{"compound": "Ca2Cu4ZnGa3", "space_group": "#115", "method": "r2SCAN", "R(450 nm) [%]": 68, "R(550 nm) [%]": 74, "R(633 nm) [%]": 72, "R(650 nm) [%]": 73}
{"compound": "Zn7Ga4Al", "space_group": "#164", "method": "r2SCAN", "crystal density [g/cm³]": 6.81}
{"compound": "Sr2Ir5B4", "space_group": "#69", "method": "r2SCAN", "calculated Eg^SOC [eV]": 0.00}
{"compound": "C2H8AsNO3", "space_group": "#4", "method": "HSE06", "calculated Eg [eV]": 5.34}
{"compound": "VPd5As", "space_group": "P4/mmm", "method": "r2SCAN", "net magnetic moment μ [Bohr magnetons per atom]": 0.31}
{"compound": "Mg2HfNb3N6", "space_group": "#12", "method": "r2SCAN", "R(450 nm) [%]": 30, "R(550 nm) [%]": 44, "R(633 nm) [%]": 51, "R(650 nm) [%]": 52}
{"compound": "C14H20CoN8O8", "space_group": "#2", "method": "r2SCAN+rVV10", "average QTAIM charge of Co [e]": 1.42, "average QTAIM charge of C [e]": 0.44, "average QTAIM charge of O [e]": -1.27, "average QTAIM charge of N [e]": -0.53, "average QTAIM charge of H [e]": 0.34}
{"compound": "Ag2Au2Zn3", "space_group": "C2/m", "method": "r2SCAN", "calculated Eg [eV]": 0.00}
{"compound": "Y3MgZn4", "space_group": "R-3m", "method": "r2SCAN", "R(450 nm) [%]": 53, "R(550 nm) [%]": 52, "R(633 nm) [%]": 54, "R(650 nm) [%]": 53}
{"compound": "La4AgC", "space_group": "#15", "method": "r2SCAN", "maximum ρλ over the transport axes [×10⁻¹⁶ Ω m²]": 36.1, "spin polarization of the current [%]": -5}
{"compound": "Zr2C", "space_group": "#62", "method": "r2SCAN", "volume-specific absorption cross-section σ_abs/V of a small sphere in H₂O (400–700 nm) [μm²/μm³]": 16, "volume-specific absorption cross-section σ_abs/V of a small sphere in H₂O (700–1350 nm) [μm²/μm³]": 8.2}
{"compound": "Ti2IrTe6", "space_group": "#12", "method": "r2SCAN+rVV10", "dNN(Ti–Te) [Å]": 2.65, "dNN(Ir–Te) [Å]": 2.69}